Relaxed structures from a DFT study of the ligand transfer O* + TaF5 → O-TaF4* + F*, which hands F to a top Mo atom (originally bonded to 6 O) on bare α-MoO3(010)

They can include metastable forms and reference structures, such as a clean host or a free molecule. Learned potentials proposed many of the starting structures, and made any amorphous part.

A slab (F5Mo18O54Ta), relaxed in r2SCAN+rVV10 with the first 27 atoms held:
78
Lattice="11.0355 0 0 0 11.7096 0 0 0 22.5" pbc="T T F"
O 2.753 3.767 6
O 6.432 3.767 6
O 10.111 3.767 6
O 2.753 7.671 6
O 6.432 7.671 6
O 10.111 7.671 6
O 2.753 11.574 6
O 6.432 11.574 6
O 10.111 11.574 6
Mo 2.754 3.602 7.657
Mo 6.432 3.602 7.657
Mo 10.111 3.602 7.657
Mo 2.754 7.505 7.657
Mo 6.432 7.505 7.657
Mo 10.111 7.505 7.657
Mo 2.754 11.409 7.657
Mo 6.432 11.409 7.657
Mo 10.111 11.409 7.657
O 2.754 1.868 7.876
O 6.432 1.868 7.876
O 10.111 1.868 7.876
O 2.754 5.771 7.876
O 6.432 5.771 7.876
O 10.111 5.771 7.876
O 2.754 9.674 7.876
O 6.432 9.674 7.876
O 10.111 9.674 7.876
O 0.914 3.896 8.17
O 4.593 3.895 8.176
O 8.271 3.895 8.176
O 0.914 7.81 8.185
O 4.592 7.801 8.175
O 8.272 7.801 8.175
O 0.914 11.695 8.223
O 4.588 11.697 8.175
O 8.276 11.696 8.175
O 2.755 3.886 10.029
O 6.432 3.881 10.044
O 10.109 3.885 10.029
O 2.758 7.798 10.036
O 6.432 7.802 10.042
O 10.107 7.8 10.04
O 2.742 11.697 10.052
O 6.432 11.699 10.052
O 10.123 11.695 10.054
O 0.915 2.014 10.227
O 4.585 2.005 10.303
O 8.28 2.004 10.302
O 0.914 5.915 10.251
O 4.595 5.917 10.312
O 8.27 5.917 10.313
O 4.59 9.832 10.321
O 8.273 9.833 10.322
O 0.917 9.827 10.421
Mo 0.915 0.301 10.515
Mo 0.914 4.195 10.531
Mo 4.597 0.274 10.581
Mo 8.267 0.273 10.583
Mo 4.593 4.183 10.56
Mo 8.271 4.183 10.561
Mo 0.915 8.077 10.57
Mo 4.591 8.094 10.569
Mo 8.273 8.094 10.571
O 4.605 0.155 12.239
O 8.253 0.157 12.24
O 0.913 0.264 12.219
O 0.915 4.043 12.19
O 4.586 4.031 12.218
O 8.278 4.03 12.218
O 0.918 7.777 12.202
O 4.601 7.937 12.224
O 8.258 7.937 12.226
F 10.588 9.931 13.115
F 2.208 9.93 13.189
Ta 0.854 10.839 14.158
F 2.151 0.384 14.644
F 10.572 0.395 14.553
F 0.804 9.796 15.668

A slab (F5Mo18O54Ta), relaxed in r2SCAN+rVV10 with the first 27 atoms held:
78
Lattice="11.0355 0 0 0 11.7096 0 0 0 22.5" pbc="T T F"
O 2.753 3.767 6
O 6.432 3.767 6
O 10.111 3.767 6
O 2.753 7.671 6
O 6.432 7.671 6
O 10.111 7.671 6
O 2.753 11.574 6
O 6.432 11.574 6
O 10.111 11.574 6
Mo 2.754 3.602 7.657
Mo 6.432 3.602 7.657
Mo 10.111 3.602 7.657
Mo 2.754 7.505 7.657
Mo 6.432 7.505 7.657
Mo 10.111 7.505 7.657
Mo 2.754 11.409 7.657
Mo 6.432 11.409 7.657
Mo 10.111 11.409 7.657
O 2.754 1.868 7.876
O 6.432 1.868 7.876
O 10.111 1.868 7.876
O 2.754 5.771 7.876
O 6.432 5.771 7.876
O 10.111 5.771 7.876
O 2.754 9.674 7.876
O 6.432 9.674 7.876
O 10.111 9.674 7.876
O 0.914 0.006 8.218
O 0.914 3.882 8.178
O 4.592 3.892 8.181
O 8.273 3.892 8.18
O 0.914 7.806 8.164
O 4.594 7.801 8.177
O 8.271 7.8 8.178
O 4.589 11.7 8.175
O 8.275 11.7 8.175
O 6.433 3.882 10.047
O 2.759 7.793 10.036
O 6.432 7.792 10.043
O 10.105 7.793 10.037
O 2.746 11.695 10.038
O 6.432 11.702 10.041
O 10.117 11.691 10.033
O 2.744 3.886 10.06
O 10.12 3.888 10.06
O 0.915 5.949 10.211
O 4.586 2.012 10.318
O 8.281 2.01 10.314
O 4.59 5.913 10.307
O 8.274 5.915 10.313
O 0.915 9.807 10.263
O 4.591 9.824 10.31
O 8.272 9.825 10.306
O 0.909 1.986 10.409
Mo 0.912 0.257 10.522
Mo 0.915 8.078 10.547
Mo 4.595 0.278 10.572
Mo 8.268 0.276 10.568
Mo 0.916 4.235 10.568
Mo 4.594 4.18 10.576
Mo 8.272 4.181 10.576
Mo 4.593 8.087 10.562
Mo 8.271 8.088 10.563
O 4.617 0.126 12.226
O 8.266 0.127 12.223
O 8.254 4.045 12.232
O 4.617 4.052 12.233
O 0.917 4.237 12.227
O 0.915 7.941 12.206
O 4.591 7.938 12.22
O 8.273 7.944 12.221
O 0.91 11.69 12.207
F 2.33 2.028 13.007
F 10.727 2.045 13.211
Ta 1.078 1.14 14.133
F 2.401 11.573 14.463
F 10.831 11.628 14.722
F 1.23 2.212 15.616

A slab (F5Mo18O54Ta), relaxed in r2SCAN+rVV10 with the first 27 atoms held:
78
Lattice="11.0355 0 0 0 11.7096 0 0 0 22.5" pbc="T T F"
O 2.753 3.767 6
O 6.432 3.767 6
O 10.111 3.767 6
O 2.753 7.671 6
O 6.432 7.671 6
O 10.111 7.671 6
O 2.753 11.574 6
O 6.432 11.574 6
O 10.111 11.574 6
Mo 2.754 3.602 7.657
Mo 6.432 3.602 7.657
Mo 10.111 3.602 7.657
Mo 2.754 7.505 7.657
Mo 6.432 7.505 7.657
Mo 10.111 7.505 7.657
Mo 2.754 11.409 7.657
Mo 6.432 11.409 7.657
Mo 10.111 11.409 7.657
O 2.754 1.868 7.876
O 6.432 1.868 7.876
O 10.111 1.868 7.876
O 2.754 5.771 7.876
O 6.432 5.771 7.876
O 10.111 5.771 7.876
O 2.754 9.674 7.876
O 6.432 9.674 7.876
O 10.111 9.674 7.876
O 0.914 3.896 8.169
O 4.593 3.895 8.178
O 8.271 3.895 8.176
O 0.914 7.809 8.184
O 4.592 7.801 8.175
O 8.272 7.801 8.175
O 0.915 11.696 8.223
O 4.588 11.697 8.176
O 8.277 11.697 8.175
O 2.755 3.886 10.027
O 6.432 3.881 10.041
O 10.109 3.886 10.03
O 2.756 7.801 10.04
O 6.431 7.8 10.037
O 10.106 7.799 10.036
O 6.432 11.699 10.046
O 2.741 11.696 10.05
O 10.123 11.697 10.051
O 0.915 2.014 10.226
O 4.584 2.005 10.301
O 8.279 2.005 10.301
O 0.915 5.917 10.252
O 4.594 5.918 10.308
O 8.27 5.917 10.309
O 4.591 9.832 10.319
O 8.273 9.833 10.32
O 0.913 9.829 10.421
Mo 0.915 0.302 10.513
Mo 0.915 4.196 10.532
Mo 4.598 0.273 10.577
Mo 8.267 0.274 10.579
Mo 4.593 4.184 10.556
Mo 8.271 4.183 10.559
Mo 0.913 8.078 10.571
Mo 4.591 8.093 10.568
Mo 8.272 8.094 10.567
O 4.609 0.153 12.234
O 8.253 0.155 12.236
O 0.914 0.264 12.217
O 0.916 4.043 12.191
O 4.586 4.032 12.213
O 8.277 4.033 12.217
O 0.912 7.78 12.203
O 4.606 7.936 12.223
O 8.256 7.935 12.221
F 2.223 9.934 13.184
F 10.607 9.937 13.15
Ta 0.887 10.855 14.166
F 2.193 0.405 14.612
F 10.611 0.413 14.572
F 0.863 9.831 15.689

A slab (F5Mo18O54Ta), relaxed in r2SCAN+rVV10 with the first 27 atoms held:
78
Lattice="11.0355 0 0 0 11.7096 0 0 0 22.5" pbc="T T F"
O 2.753 3.767 6
O 6.432 3.767 6
O 10.111 3.767 6
O 2.753 7.671 6
O 6.432 7.671 6
O 10.111 7.671 6
O 2.753 11.574 6
O 6.432 11.574 6
O 10.111 11.574 6
Mo 2.754 3.602 7.657
Mo 6.432 3.602 7.657
Mo 10.111 3.602 7.657
Mo 2.754 7.505 7.657
Mo 6.432 7.505 7.657
Mo 10.111 7.505 7.657
Mo 2.754 11.409 7.657
Mo 6.432 11.409 7.657
Mo 10.111 11.409 7.657
O 2.754 1.868 7.876
O 6.432 1.868 7.876
O 10.111 1.868 7.876
O 2.754 5.771 7.876
O 6.432 5.771 7.876
O 10.111 5.771 7.876
O 2.754 9.674 7.876
O 6.432 9.674 7.876
O 10.111 9.674 7.876
O 0.914 11.676 8.057
O 4.612 0.021 8.207
O 8.261 0.017 8.212
O 0.913 3.877 8.204
O 4.594 3.894 8.187
O 8.271 3.889 8.192
O 0.913 7.813 8.202
O 4.589 7.791 8.186
O 8.27 7.793 8.181
O 6.442 11.699 9.873
O 2.738 3.86 10.044
O 10.126 7.836 10.034
O 2.712 7.882 10.047
O 2.86 11.694 9.985
O 10.016 11.66 10.012
O 10.123 3.846 10.05
O 6.435 3.943 10.057
O 6.431 7.736 10.076
O 4.63 2.037 10.297
O 8.245 2.015 10.33
O 0.912 5.92 10.323
O 4.532 5.927 10.299
O 8.33 5.926 10.292
O 4.66 9.801 10.281
O 8.225 9.797 10.313
Mo 4.537 0.299 10.412
Mo 8.211 0.285 10.461
O 0.952 1.841 10.572
Mo 0.912 4.203 10.57
Mo 4.577 4.193 10.557
Mo 8.28 4.199 10.56
Mo 4.586 8.085 10.567
Mo 8.262 8.072 10.574
Mo 0.895 8.176 10.585
O 0.822 9.949 10.569
Mo 0.59 0.273 11.215
O 4.867 0.059 12.133
O 7.848 0.062 12.149
O 0.917 4.063 12.232
O 4.556 4.05 12.215
O 8.292 4.06 12.219
O 0.892 7.855 12.217
O 4.529 7.949 12.226
O 8.319 7.922 12.232
F 1.981 11.502 12.352
O 10.574 0.581 12.473
F 6.359 1.88 13.278
F 6.37 9.928 13.264
Ta 6.298 0.046 13.654
F 4.943 0.041 14.896
F 7.666 0.047 14.891

A slab (F5Mo18O54Ta), relaxed in r2SCAN+rVV10 with the first 27 atoms held:
78
Lattice="11.0355 0 0 0 11.7096 0 0 0 22.5" pbc="T T F"
O 2.753 3.767 6
O 6.432 3.767 6
O 10.111 3.767 6
O 2.753 7.671 6
O 6.432 7.671 6
O 10.111 7.671 6
O 2.753 11.574 6
O 6.432 11.574 6
O 10.111 11.574 6
Mo 2.754 3.602 7.657
Mo 6.432 3.602 7.657
Mo 10.111 3.602 7.657
Mo 2.754 7.505 7.657
Mo 6.432 7.505 7.657
Mo 10.111 7.505 7.657
Mo 2.754 11.409 7.657
Mo 6.432 11.409 7.657
Mo 10.111 11.409 7.657
O 2.754 1.868 7.876
O 6.432 1.868 7.876
O 10.111 1.868 7.876
O 2.754 5.771 7.876
O 6.432 5.771 7.876
O 10.111 5.771 7.876
O 2.754 9.674 7.876
O 6.432 9.674 7.876
O 10.111 9.674 7.876
O 8.268 0.01 8.196
O 0.911 3.897 8.202
O 4.589 3.892 8.18
O 8.27 3.892 8.181
O 0.913 7.8 8.192
O 4.591 7.794 8.18
O 8.274 7.798 8.178
O 0.916 11.702 8.191
O 4.604 11.707 8.161
O 10.068 0.004 9.943
O 2.731 3.848 10.034
O 6.423 3.914 10.037
O 10.099 3.911 10.036
O 2.741 7.825 10.037
O 6.429 7.76 10.039
O 2.81 11.628 9.973
O 6.462 11.701 9.985
O 10.126 7.83 10.054
O 0.768 1.91 10.247
O 4.609 2.014 10.328
O 8.258 2.024 10.321
O 4.548 5.905 10.295
O 8.287 5.939 10.284
O 4.632 9.805 10.307
O 8.242 9.811 10.295
O 0.924 9.906 10.315
O 0.918 5.941 10.389
Mo 8.338 0.291 10.452
Mo 0.903 4.205 10.539
Mo 4.642 0.277 10.562
Mo 4.575 4.171 10.561
Mo 8.26 4.21 10.554
Mo 4.598 8.077 10.559
Mo 8.266 8.084 10.565
Mo 0.918 8.156 10.554
Mo 1.05 0.289 10.738
F 2.268 0.922 12.049
O 4.794 0.081 12.206
O 8.475 0.079 12.172
O 0.926 3.954 12.184
O 4.581 4.045 12.22
O 8.228 4.082 12.212
O 4.589 7.926 12.218
O 8.248 7.94 12.222
O 0.937 8.017 12.212
O 0.14 11.599 12.216
F 9.97 1.993 13.178
Ta 9.895 0.214 13.787
F 9.73 10.061 13.774
F 8.467 0.509 14.919
F 0.216 0.334 15.021

A slab (F5Mo18O54Ta), relaxed in r2SCAN+rVV10 with the first 27 atoms held:
78
Lattice="11.0355 0 0 0 11.7096 0 0 0 22.5" pbc="T T F"
O 2.753 3.767 6
O 6.432 3.767 6
O 10.111 3.767 6
O 2.753 7.671 6
O 6.432 7.671 6
O 10.111 7.671 6
O 2.753 11.574 6
O 6.432 11.574 6
O 10.111 11.574 6
Mo 2.754 3.602 7.657
Mo 6.432 3.602 7.657
Mo 10.111 3.602 7.657
Mo 2.754 7.505 7.657
Mo 6.432 7.505 7.657
Mo 10.111 7.505 7.657
Mo 2.754 11.409 7.657
Mo 6.432 11.409 7.657
Mo 10.111 11.409 7.657
O 2.754 1.868 7.876
O 6.432 1.868 7.876
O 10.111 1.868 7.876
O 2.754 5.771 7.876
O 6.432 5.771 7.876
O 10.111 5.771 7.876
O 2.754 9.674 7.876
O 6.432 9.674 7.876
O 10.111 9.674 7.876
O 8.269 0.01 8.195
O 0.91 3.897 8.202
O 4.589 3.892 8.179
O 8.27 3.892 8.181
O 0.913 7.8 8.192
O 4.591 7.794 8.18
O 8.274 7.798 8.177
O 0.916 11.703 8.196
O 4.604 11.707 8.161
O 10.068 0.004 9.942
O 2.731 3.848 10.033
O 6.423 3.913 10.036
O 10.099 3.912 10.038
O 2.742 7.824 10.037
O 6.429 7.761 10.038
O 2.81 11.627 9.971
O 6.461 11.701 9.986
O 10.125 7.829 10.052
O 0.767 1.912 10.246
O 4.608 2.013 10.327
O 8.258 2.023 10.322
O 4.549 5.904 10.296
O 8.285 5.94 10.284
O 4.631 9.805 10.307
O 8.242 9.811 10.292
O 0.924 9.903 10.311
O 0.918 5.941 10.386
Mo 8.338 0.29 10.453
Mo 0.904 4.205 10.539
Mo 4.641 0.276 10.563
Mo 4.576 4.171 10.562
Mo 8.26 4.21 10.555
Mo 4.598 8.076 10.559
Mo 8.266 8.085 10.564
Mo 0.918 8.154 10.553
Mo 1.049 0.29 10.73
F 2.267 0.925 12.043
O 4.793 0.081 12.207
O 8.478 0.078 12.172
O 0.931 3.956 12.184
O 4.581 4.044 12.221
O 8.224 4.084 12.213
O 4.589 7.926 12.218
O 8.251 7.943 12.222
O 0.935 8.018 12.211
O 0.144 11.592 12.211
F 9.981 2.008 13.129
Ta 9.906 0.242 13.778
F 9.732 10.091 13.808
F 8.483 0.571 14.909
F 0.232 0.387 15.005

A slab (F5Mo18O54Ta), relaxed in r2SCAN+rVV10 with the first 27 atoms held:
78
Lattice="11.0355 0 0 0 11.7096 0 0 0 22.5" pbc="T T F"
O 2.753 3.767 6
O 6.432 3.767 6
O 10.111 3.767 6
O 2.753 7.671 6
O 6.432 7.671 6
O 10.111 7.671 6
O 2.753 11.574 6
O 6.432 11.574 6
O 10.111 11.574 6
Mo 2.754 3.602 7.657
Mo 6.432 3.602 7.657
Mo 10.111 3.602 7.657
Mo 2.754 7.505 7.657
Mo 6.432 7.505 7.657
Mo 10.111 7.505 7.657
Mo 2.754 11.409 7.657
Mo 6.432 11.409 7.657
Mo 10.111 11.409 7.657
O 2.754 1.868 7.876
O 6.432 1.868 7.876
O 10.111 1.868 7.876
O 2.754 5.771 7.876
O 6.432 5.771 7.876
O 10.111 5.771 7.876
O 2.754 9.674 7.876
O 6.432 9.674 7.876
O 10.111 9.674 7.876
O 8.268 0.01 8.196
O 0.91 3.897 8.202
O 4.589 3.892 8.179
O 8.27 3.892 8.181
O 0.913 7.8 8.192
O 4.591 7.793 8.179
O 8.274 7.797 8.179
O 0.916 11.702 8.192
O 4.604 11.707 8.162
O 10.068 0.004 9.943
O 2.731 3.848 10.037
O 6.423 3.914 10.04
O 10.1 3.911 10.04
O 2.74 7.825 10.041
O 6.428 7.76 10.045
O 2.81 11.628 9.973
O 6.461 11.701 9.985
O 10.126 7.83 10.06
O 0.769 1.911 10.247
O 4.609 2.015 10.329
O 8.258 2.023 10.322
O 4.548 5.904 10.301
O 8.287 5.939 10.289
O 4.632 9.805 10.307
O 8.242 9.811 10.294
O 0.924 9.906 10.316
O 0.918 5.941 10.394
Mo 8.338 0.29 10.452
Mo 0.903 4.205 10.544
Mo 4.641 0.277 10.562
Mo 4.575 4.17 10.567
Mo 8.26 4.21 10.557
Mo 4.597 8.077 10.563
Mo 8.264 8.085 10.568
Mo 0.917 8.157 10.559
Mo 1.05 0.289 10.737
F 2.269 0.921 12.049
O 4.794 0.081 12.206
O 8.476 0.078 12.172
O 0.927 3.953 12.189
O 4.58 4.043 12.226
O 8.226 4.081 12.215
O 4.588 7.93 12.222
O 8.247 7.945 12.226
O 0.937 8.021 12.217
O 0.14 11.6 12.216
F 9.97 1.997 13.169
Ta 9.896 0.22 13.786
F 9.732 10.068 13.782
F 8.468 0.521 14.917
F 0.217 0.348 15.02

A slab (F5Mo18O54Ta), relaxed in r2SCAN+rVV10 with the first 27 atoms held:
78
Lattice="11.0355 0 0 0 11.7096 0 0 0 22.5" pbc="T T F"
O 2.753 3.767 6
O 6.432 3.767 6
O 10.111 3.767 6
O 2.753 7.671 6
O 6.432 7.671 6
O 10.111 7.671 6
O 2.753 11.574 6
O 6.432 11.574 6
O 10.111 11.574 6
Mo 2.754 3.602 7.657
Mo 6.432 3.602 7.657
Mo 10.111 3.602 7.657
Mo 2.754 7.505 7.657
Mo 6.432 7.505 7.657
Mo 10.111 7.505 7.657
Mo 2.754 11.409 7.657
Mo 6.432 11.409 7.657
Mo 10.111 11.409 7.657
O 2.754 1.868 7.876
O 6.432 1.868 7.876
O 10.111 1.868 7.876
O 2.754 5.771 7.876
O 6.432 5.771 7.876
O 10.111 5.771 7.876
O 2.754 9.674 7.876
O 6.432 9.674 7.876
O 10.111 9.674 7.876
O 0.925 0.021 8.237
O 0.912 3.906 8.206
O 4.585 3.896 8.18
O 8.268 3.899 8.171
O 0.916 7.779 8.213
O 4.584 7.793 8.188
O 8.273 7.793 8.176
O 4.597 11.702 8.154
O 8.278 11.703 8.151
O 2.797 11.62 9.946
O 2.719 3.861 10.046
O 10.102 3.952 10.022
O 6.421 7.777 10.039
O 10.119 7.792 10.028
O 6.457 11.706 9.997
O 10.111 11.701 9.958
O 6.414 3.898 10.051
O 2.729 7.801 10.082
O 0.927 9.821 10.08
O 0.702 1.951 10.25
O 4.583 2.013 10.3
O 8.282 2.049 10.298
O 4.551 5.902 10.308
O 8.253 5.921 10.297
O 4.608 9.807 10.34
O 8.26 9.803 10.304
Mo 8.364 0.301 10.523
O 0.92 5.956 10.492
Mo 0.898 8.151 10.488
Mo 1.064 0.307 10.617
Mo 4.667 0.283 10.575
Mo 0.897 4.201 10.561
Mo 4.573 4.166 10.569
Mo 8.259 4.182 10.564
Mo 4.595 8.076 10.579
Mo 8.255 8.076 10.561
F 2.22 1.064 11.943
O 0.375 11.256 12.11
O 4.81 0.146 12.222
O 8.392 0.135 12.18
O 0.882 3.896 12.197
O 4.576 4.031 12.227
O 8.277 4.055 12.224
O 4.629 7.904 12.233
O 8.261 7.927 12.218
O 0.812 8.32 12.207
F 2.634 10.049 12.736
Ta 0.971 10.039 13.634
F 10.205 9.619 13.82
F 1.145 11.467 14.771
F 1.557 8.774 14.851
